Calculated properties

Q: What does ωB97M-V/C-PCM//B3LYP-D4 give for the aqueous oxidation of the Si-As bond of SiH2(OH)-AsH2 (a cluster model of arsenic-doped silicon) by H2O2 with NH3 (3 further explicit waters, etchant at 1 mol/L, its parts already together, multistep oxidation) (remark: this method missed its lab check; the change with temperature is unreliable)?
A: The log10 of the Eyring rate per bond in s⁻¹ (80 °C, 1 mol/L of preassociated etchant) is 2.8.

Q: What does r2SCAN-D4/SMD//B3LYP-D4 give for the aqueous cleavage of the Si-O bond of Si(OH)3-OAl(OH)2(H2O) (a cluster model of a silicate of Al) by water (helped by H3PO4) (3 further explicit waters, etchant at 1 mol/L, associative path) (remark: this method missed its lab check; the metal has fewer neighbors than in many solids, so may react far more easily than its film; the metal may hold too few waters; forms with a further bridge, which can be much lower, were left out)?
A: The log10 of the Eyring rate per bond in s⁻¹ (25 °C, 1 mol/L of etchant) is -0.9.

Task: estimate the PBE0-D3(BJ)/SMD//B3LYP-D4 result for the aqueous cleavage of the Si-O bond of Si(SiH3)3-OH (a cluster model of silicon) by OH⁻ (3 further explicit waters, etchant at 1 mol/L, associative path) (remark: this method missed its lab check; the change with temperature is unreliable).
Answer: log10 of the Eyring rate per bond in s⁻¹ (80 °C, 1 mol/L of etchant) 3.5

Q: What does DLPNO-CCSD(T)/CBS//B3LYP-D4 plus ωB97M-V/SMD solvation give for NH₃ attack on a SiF₃-OSiH₃ cluster representing SiO₂ with Si–O bond rupture in aqueous medium (3 further explicit waters, etchant at 1 mol/L, associative path) (remark: this method missed its lab check; the change with temperature is unreliable; another of the molecules may react from a side branch more easily)?
A: The log10 of the Eyring rate per bond in s⁻¹ (80 °C, 1 mol/L of etchant) is 5.0.

Q: What does LC-ωPBE-D3(BJ)/SMD//B3LYP-D4 give for the aqueous cleavage of the Si-O bond of Si(OH)3-OGe(OH)3 (a cluster model of SiGe's oxide) by H3PO4 with H3O⁺ (3 further explicit waters, etchant at 1 mol/L, its parts already together, associative path) (remark: this method missed its lab check; the change with temperature is unreliable)?
A: The log10 of the Eyring rate per bond in s⁻¹ (80 °C, 1 mol/L of preassociated etchant) is 2.6 and the log10 of the Eyring rate per bond in s⁻¹ (160 °C, 1 mol/L of preassociated etchant) is 2.3.

Task: estimate the ωB97M-V/SMD//B3LYP-D4 result for the Si–N bond-breaking reaction between HF₂⁻ and a cluster mimicking silicon nitride (Si(NHSiH₃)₂(NH₂)-NHSiH₃) under aqueous conditions (3 further explicit waters, etchant at 1 mol/L, associative path) (remark: this method missed its lab check; the change with temperature is unreliable; probably overstates the barrier, as another protonated group would leave first; ωB97M-V's Si-N barriers are far below those from measured etch rates).
Answer: log10 of the Eyring rate per bond in s⁻¹ (80 °C, 1 mol/L of etchant) 0.9

Q: What does LC-ωPBE-D3(BJ)/SMD//B3LYP-D4 give for the aqueous cleavage of the Zn-O bond of Zn(OH)(H2O)2-OSn(OH)3 (a cluster model of an oxide of In, Ga, Zn or Sn, such as IGZO or ITO) by H2O2 (keeping its O-O bond) (3 further explicit waters, etchant at 1 mol/L, a path on which the metal first binds the new group) (remark: this method missed its lab check; the change with temperature is unreliable; the metal has fewer neighbors than in many solids, so may react far more easily than its film; the metal may hold too few waters; ωB97M-V's barriers on metals are below measured ones; forms with a further bridge, which can be much lower, were left out)?
A: The log10 of the Eyring rate per bond in s⁻¹ (80 °C, 1 mol/L of etchant) is 6.7.

Q: What does LC-ωPBE-D3(BJ)/SMD//B3LYP-D4 give for the silicon nitride wet-etch step in which aqueous HF with H₃PO₄ breaks the Si-N bond of the model cluster Si(NH₂)₃-NHSiH₃ (3 further explicit waters, etchant at 1 mol/L, its parts already together, associative path) (remark: this method missed its lab check; the change with temperature is unreliable; probably overstates the barrier, as another protonated group would leave first; a deeper minimum may come first, from which it would be higher; ωB97M-V's Si-N barriers are far below those from measured etch rates)?
A: The log10 of the Eyring rate per bond in s⁻¹ (80 °C, 1 mol/L of preassociated etchant) is 5.5 and the log10 of the Eyring rate per bond in s⁻¹ (160 °C, 1 mol/L of preassociated etchant) is 6.8.

Task: estimate the PBE0-D3(BJ)/SMD//B3LYP-D4 result for the aqueous cleavage of the Si-Ge bond of SiF3-Ge(GeH3)3 (a cluster model of SiGe) by HF (3 further explicit waters, etchant at 1 mol/L, associative path) (remark: this method missed its lab check; the change with temperature is unreliable; B3LYP-D4 and ωB97M-V disagree, so the saddle may be misplaced; a lower path may exist; ωB97M-V's barriers for Ge and SiGe are far above those from measured etch rates).
Answer: log10 of the Eyring rate per bond in s⁻¹ (80 °C, 1 mol/L of etchant) 0.2

Task: estimate the DLPNO-CCSD(T)/CBS//B3LYP-D4 plus ωB97M-V/SMD solvation result for Si–Si bond cleavage in the silicon cluster model SiH₃-SiH₃ by NH₃ in water (3 further explicit waters, etchant at 1 mol/L, direct path with no adduct) (remark: this method missed its lab check; the change with temperature is unreliable; rough, as its top isn't a saddle).
Answer: log10 of the Eyring rate per bond in s⁻¹ (80 °C, 1 mol/L of etchant) -10.8

Q: What does PBE0-D3(BJ)/SMD//B3LYP-D4 give for the aqueous oxidation of the SiH₂-Si back bond at an edge site of an H-capped Si10 cluster modelling silicon (100), by H₂O₂ with F⁻ (3 further explicit waters, etchant at 1 mol/L, its parts already together, multistep oxidation) (remark: this method missed its lab check; the change with temperature is unreliable)?
A: The log10 of the Eyring rate per bond in s⁻¹ (80 °C, 1 mol/L of preassociated etchant) is -2.3.

Task: estimate the LC-ωPBE-D3(BJ)/SMD//B3LYP-D4 result for Si(OH)₃-F + H₃O⁺(aq) (acid hydrolysis, Si–F cleavage) (4 further explicit waters, etchant at 1 mol/L, associative path) (remark: this method missed its lab check; the change with temperature is unreliable; probably too high, as the hydronium must stay beside the bond).
Answer: log10 of the Eyring rate per bond in s⁻¹ (80 °C, 1 mol/L of etchant) -2.1 and log10 of the Eyring rate per bond in s⁻¹ (160 °C, 1 mol/L of etchant) -1.3

Task: estimate the r2SCAN-D4/SMD//B3LYP-D4 result for aqueous Ge–Ge hydrolysis of the germanium model cluster GeH₂(GeH₃)–GeH₃ (6 further explicit waters, in pure water, direct path with no adduct) (remark: this method missed its lab check; the change with temperature is unreliable; rough, as its top isn't a saddle; ωB97M-V's barriers for Ge and SiGe are far above those from measured etch rates).
Answer: log10 of the Eyring rate per bond in s⁻¹ (80 °C, in pure water) -12.0 and log10 of the Eyring rate per bond in s⁻¹ (160 °C, in pure water) -9.0

Q: What does ωB97M-V/SMD//B3LYP-D4 give for the aqueous cleavage of the Ge-Sn bond of GeH2(OH)-SnH3 (a cluster model of GeSn) by F⁻ (3 further explicit waters, etchant at 1 mol/L, direct path with no adduct) (remark: this method missed its lab check; the change with temperature is unreliable)?
A: The log10 of the Eyring rate per bond in s⁻¹ (80 °C, 1 mol/L of etchant) is -6.9.

Task: estimate the r2SCAN-D4/SMD//B3LYP-D4 result for Sc–O bond cleavage in ScF₂(H₂O)-OSc(OH)₂(H₂O) (a cluster model of Sc₂O₃) by HF₂⁻ in aqueous solution (3 further explicit waters, etchant at 1 mol/L, a path on which the metal first binds the new group) (remark: this method missed its lab check; the change with temperature is unreliable; the metal has fewer neighbors than in many solids, so may react far more easily than its film; the metal may hold too few waters; ωB97M-V's barriers on metals are below measured ones; forms with a further bridge, which can be much lower, were left out).
Answer: log10 of the Eyring rate per bond in s⁻¹ (80 °C, 1 mol/L of etchant) 8.1

Task: estimate the DLPNO-CCSD(T)/CBS//B3LYP-D4 plus ωB97M-V/SMD solvation result for the aqueous cleavage of the Si-Si bond of Si(SiH3)(OH)2-SiH3 (a cluster model of silicon) by water (1 further explicit water, in pure water, associative path) (remark: this method missed its lab check; the change with temperature is unreliable).
Answer: log10 of the Eyring rate per bond in s⁻¹ (80 °C, in pure water) -7.0 and log10 of the Eyring rate per bond in s⁻¹ (160 °C, in pure water) -4.6